Cd4SeTe3 (Pc), Bi substituting for Te (site 2 of 3), 1 in 12
functional: r2SCAN meta-GGA
substitutional energy: 2.01 eV

NbPtGe (P-6m2), (11-20) surface, 6.5 Å film
functional: DFT (PBEsol)
surface formation energy: 1.81 J/m^2

BaMgCu (P4/nmm, No. 129)
functional: vdW-DF-C09
electronic density of states near the Fermi level (within about 0.2 eV): 0.741 states/eV per atom

CoNi3Si4 (Pmc21, No. 26)
functional: r2SCAN meta-GGA
lattice constant a: 6.495 Å
b: 5.658 Å
c: 5.133 Å
crystallographic density Dx: 6.114 g/cm3
avg. NN distance rNN: 2.258 Å
shortest nearest-neighbor distance: 2.240 Å